DFT results

Formula & Symmetry & Functional & Shear modulus [GPa] & Young's modulus [GPa] \\
\hline
LiBe2 & Fd-3m & r²SCAN & 70 & 158 \\